When cubic AgBr(100)/cubic CaSe(100) is calculated with r²SCAN+rVV10, the interfacial work of separation is 1.01 J/m2, the shortest interatomic distance across the interface is 2.67 angstrom and the interface dipole potential step ΔV is 0.991 eV.